Simulation summary

## CsK2RhO4 (space group I-42m)
r2SCAN results
per-atom electron population of the occupied Cs(5p) states: 5.9
band center ε_5p − E_VBM of occupied Cs states: -8.98 eV
per-atom electron population of the occupied K(3p) states: 5.9
band center ε_3p − E_VBM of occupied K states: -13.67 eV
per-atom electron population of the occupied Rh(4d) states: 6.7
band center ε_4d − E_VBM of occupied Rh states: -4.69 eV

## ScWCr (space group Imma)
r2SCAN results
per-atom electron population of the occupied Sc(3d) states: 1.8
scandium 3d band centre (filled states only, Fermi level at zero): -1.41 eV
per-atom electron population of the occupied W(5d) states: 5.2
tungsten 5d band centre (filled states only, Fermi level at zero): -1.99 eV
per-atom electron population of the occupied Cr(3d) states: 5.0
chromium 3d band centre (filled states only, Fermi level at zero): -1.90 eV

## CuPtF6 (space group P-1)
r2SCAN results
per-atom electron population of the occupied Cu(3d) states: 9.1
band center ε_3d − E_VBM of occupied Cu states: -2.22 eV
per-atom electron population of the occupied Pt(5d) states: 7.4
band center ε_5d − E_VBM of occupied Pt states: -3.79 eV
per-atom electron population of the occupied F(2p) states: 5.6
band center ε_2p − E_VBM of occupied F states: -4.36 eV

## CaZn2WN4 (space group Pmn21)
r2SCAN results
per-atom electron population of the occupied Zn(3d) states: 10
band center ε_3d − E_VBM of occupied Zn states: -5.63 eV
per-atom electron population of the occupied W(5d) states: 3.6
band center ε_5d − E_VBM of occupied W states: -3.68 eV
per-atom electron population of the occupied N(2p) states: 4.5
band center ε_2p − E_VBM of occupied N states: -2.53 eV

## MgRuIn4 (space group I4/mcm)
r2SCAN results
per-atom electron population of the occupied Ru(4d) states: 7.7
ruthenium 4d band centre (filled states only, Fermi level at zero): -1.79 eV
per-atom electron population of the occupied In(5s) states: 1.2
indium 5s band centre (filled states only, Fermi level at zero): -5.36 eV
per-atom electron population of the occupied In(5p) states: 2.1
indium 5p band centre (filled states only, Fermi level at zero): -3.12 eV

## AgAuTe (space group F-43m)
r2SCAN results
per-atom electron population of the occupied Te(5p) states: 4.5
tellurium 5p band centre (filled states only, Fermi level at zero): -3.57 eV

## Y2Fe5Co12 (space group R-3m)
r2SCAN results
per-atom electron population of the occupied Y(4d) states: 2.3
yttrium 4d band centre (filled states only, Fermi level at zero): -2.62 eV
per-atom electron population of the occupied Fe(3d) states: 6.7
iron 3d band centre (filled states only, Fermi level at zero): -2.95 eV
per-atom electron population of the occupied Co(3d) states: 7.8
cobalt 3d band centre (filled states only, Fermi level at zero): -2.74 eV

## Y2Pd12As7 (space group P-3)
r2SCAN results
per-atom electron population of the occupied Y(4d) states: 2.1
yttrium 4d band centre (filled states only, Fermi level at zero): -2.83 eV
per-atom electron population of the occupied Pd(4d) states: 9.2
palladium 4d band centre (filled states only, Fermi level at zero): -3.45 eV
per-atom electron population of the occupied As(4s) states: 1.6
arsenic 4s band centre (filled states only, Fermi level at zero): -12.18 eV

## Fe2TiIn (space group P4/mmm)
r2SCAN results
per-atom electron population of the occupied Fe(3d) states: 6.7
iron 3d band centre (filled states only, Fermi level at zero): -2.68 eV
per-atom electron population of the occupied Ti(3d) states: 2.9
titanium 3d band centre (filled states only, Fermi level at zero): -1.89 eV
per-atom electron population of the occupied In(5s) states: 1.2
indium 5s band centre (filled states only, Fermi level at zero): -6.66 eV

## La3Ru2Pd2Ge4 (space group Immm)
r2SCAN results
per-atom electron population of the occupied Pd(4d) states: 9.3
palladium 4d band centre (filled states only, Fermi level at zero): -3.32 eV
per-atom electron population of the occupied Ge(4s) states: 1.3
germanium 4s band centre (filled states only, Fermi level at zero): -8.89 eV
per-atom electron population of the occupied Ge(4p) states: 2.8
germanium 4p band centre (filled states only, Fermi level at zero): -2.86 eV

## Tb7RhBr12 (space group R-3)
r2SCAN+rVV10 results
per-atom electron population of the occupied Tb(5d) states: 1.8
band center ε_5d − E_VBM of occupied Tb states: -3.33 eV
per-atom electron population of the occupied Rh(4d) states: 8.0
band center ε_4d − E_VBM of occupied Rh states: -3.15 eV
per-atom electron population of the occupied Br(4p) states: 5.3
band center ε_4p − E_VBM of occupied Br states: -5.45 eV

## Cd(C2H6OS)2(SCN)2 (space group P-1)
r2SCAN+rVV10 results
per-atom electron population of the occupied C(2p) states: 3.0
band center ε_2p − E_VBM of occupied C states: -4.75 eV
per-atom electron population of the occupied O(2p) states: 4.9
band center ε_2p − E_VBM of occupied O states: -3.01 eV
per-atom electron population of the occupied S(3p) states: 3.5
band center ε_3p − E_VBM of occupied S states: -2.89 eV

## BaAl3Ge (space group I4mm)
r2SCAN results
per-atom electron population of the occupied Ge(4p) states: 3.2
germanium 4p band centre (filled states only, Fermi level at zero): -3.38 eV

## Mg2VO2(BO3) (space group Pbam)
r2SCAN+U results
per-atom electron population of the occupied V(3d) states: 3.1
band center ε_3d − E_VBM of occupied V states: -2.37 eV
per-atom electron population of the occupied B(2p) states: 1.0
band center ε_2p − E_VBM of occupied B states: -6.51 eV
per-atom electron population of the occupied O(2p) states: 5.2
band center ε_2p − E_VBM of occupied O states: -4.52 eV

## Ca2Au4Al3 (space group Cmce)
r2SCAN results
per-atom electron population of the occupied Au(5d) states: 9.7
gold 5d band centre (filled states only, Fermi level at zero): -5.35 eV
per-atom electron population of the occupied Al(3p) states: 2.6
aluminum 3p band centre (filled states only, Fermi level at zero): -3.46 eV

## MnCoGa2 (space group I4/mmm)
r2SCAN results
per-atom electron population of the occupied Ga(4p) states: 2.5
gallium 4p band centre (filled states only, Fermi level at zero): -4.27 eV

## TiCuGa (space group P-6m2)
r2SCAN results
per-atom electron population of the occupied Ti(3d) states: 2.9
titanium 3d band centre (filled states only, Fermi level at zero): -1.70 eV
per-atom electron population of the occupied Cu(3d) states: 9.7
copper 3d band centre (filled states only, Fermi level at zero): -3.53 eV
per-atom electron population of the occupied Ga(4s) states: 1.2
gallium 4s band centre (filled states only, Fermi level at zero): -7.01 eV

## LaRhSb (space group P63/mmc)
r2SCAN+rVV10 results
per-atom electron population of the occupied Sb(5s) states: 1.4
antimony 5s band centre (filled states only, Fermi level at zero): -9.57 eV
per-atom electron population of the occupied Sb(5p) states: 3.5
antimony 5p band centre (filled states only, Fermi level at zero): -2.89 eV

## ScMgCu4 (space group F-43m)
r2SCAN results
per-atom electron population of the occupied Sc(3d) states: 2.1
scandium 3d band centre (filled states only, Fermi level at zero): -2.15 eV
per-atom electron population of the occupied Cu(3d) states: 9.8
copper 3d band centre (filled states only, Fermi level at zero): -3.25 eV

## Sr10Cu5W4MoO30 (space group I4/m)
r2SCAN+U results
per-atom electron population of the occupied Cu(3d) states: 9.1
band center ε_3d − E_VBM of occupied Cu states: -3.42 eV
per-atom electron population of the occupied W(5d) states: 3.0
band center ε_5d − E_VBM of occupied W states: -4.56 eV
per-atom electron population of the occupied Mo(4d) states: 3.3
band center ε_4d − E_VBM of occupied Mo states: -4.60 eV

## CsRbMgF4 (space group I4mm)
r2SCAN results
per-atom electron population of the occupied Cs(5p) states: 5.9
band center ε_5p − E_VBM of occupied Cs states: -4.68 eV
per-atom electron population of the occupied Rb(4p) states: 6.0
band center ε_4p − E_VBM of occupied Rb states: -7.35 eV
per-atom electron population of the occupied F(2p) states: 5.8
band center ε_2p − E_VBM of occupied F states: -1.01 eV

## CaCuAl4 (space group Cmcm)
r2SCAN results
per-atom electron population of the occupied Cu(3d) states: 9.7
copper 3d band centre (filled states only, Fermi level at zero): -4.36 eV
per-atom electron population of the occupied Al(3p) states: 2.4
aluminum 3p band centre (filled states only, Fermi level at zero): -3.38 eV

## ZrTiC2 (space group R-3m)
r2SCAN results
per-atom electron population of the occupied Zr(4d) states: 2.8
per-atom electron population of the occupied Ti(3d) states: 2.6
per-atom electron population of the occupied C(2p) states: 3.3
carbon 2p band centre (filled states only, Fermi level at zero): -2.77 eV

## Y3IrSn3 (space group C2/m)
r2SCAN results
per-atom electron population of the occupied Y(4d) states: 2.1
yttrium 4d band centre (filled states only, Fermi level at zero): -2.07 eV
per-atom electron population of the occupied Ir(5d) states: 8.2
iridium 5d band centre (filled states only, Fermi level at zero): -2.56 eV
per-atom electron population of the occupied Sn(5s) states: 1.3
tin 5s band centre (filled states only, Fermi level at zero): -7.83 eV

## Sc2Pd3Ga (space group P-3m1)
r2SCAN results
per-atom electron population of the occupied Sc(3d) states: 1.7
scandium 3d band centre (filled states only, Fermi level at zero): -2.68 eV
per-atom electron population of the occupied Pd(4d) states: 9.3
palladium 4d band centre (filled states only, Fermi level at zero): -3.66 eV
per-atom electron population of the occupied Ga(4s) states: 1.2
gallium 4s band centre (filled states only, Fermi level at zero): -6.86 eV

## SnB2O3F2 (space group P31m)
r2SCAN results
per-atom electron population of the occupied Sn(5s) states: 1.8
band center ε_5s − E_VBM of occupied Sn states: -3.03 eV
per-atom electron population of the occupied Sn(5p) states: 0.9
band center ε_5p − E_VBM of occupied Sn states: -3.37 eV
per-atom electron population of the occupied B(2p) states: 1.0
band center ε_2p − E_VBM of occupied B states: -6.64 eV

## CsRbSiSeS2 (space group C2/m)
r2SCAN+rVV10 results
per-atom electron population of the occupied Cs(5p) states: 6.0
band center ε_5p − E_VBM of occupied Cs states: -7.71 eV
per-atom electron population of the occupied Rb(4p) states: 6.0
band center ε_4p − E_VBM of occupied Rb states: -10.20 eV
per-atom electron population of the occupied Si(3p) states: 2.2
per-atom electron population of the occupied Se(4p) states: 4.9

## FePt12Zn3 (space group P4/mmm)
r2SCAN results
per-atom electron population of the occupied Fe(3d) states: 6.4
iron 3d band centre (filled states only, Fermi level at zero): -4.13 eV
per-atom electron population of the occupied Pt(5d) states: 9.0
platinum 5d band centre (filled states only, Fermi level at zero): -3.44 eV
per-atom electron population of the occupied Zn(3d) states: 10
zinc 3d band centre (filled states only, Fermi level at zero): -7.14 eV

## CrMnRuSi (space group Imm2)
r2SCAN results
per-atom electron population of the occupied Si(3p) states: 3.0
silicon 3p band centre (filled states only, Fermi level at zero): -4.52 eV

## Ba6SbP2I3 (space group C2/m)
r2SCAN+rVV10 results
per-atom electron population of the occupied P(3p) states: 5.0
band center ε_3p − E_VBM of occupied P states: -0.46 eV
per-atom electron population of the occupied I(5p) states: 5.7
band center ε_5p − E_VBM of occupied I states: -3.56 eV

## Sr2AlPaO6 (space group P21/c)
r2SCAN results
per-atom electron population of the occupied O(2p) states: 4.9
band center ε_2p − E_VBM of occupied O states: -1.78 eV

## Gd3AgO6 (space group P-1)
r2SCAN results
per-atom electron population of the occupied Ag(4d) states: 9.1
band center ε_4d − E_VBM of occupied Ag states: -4.31 eV
per-atom electron population of the occupied Gd(5d) states: 1.2
band center ε_5d − E_VBM of occupied Gd states: -2.40 eV
per-atom electron population of the occupied Gd(4f) states: 7.1
band center ε_4f − E_VBM of occupied Gd states: -2.20 eV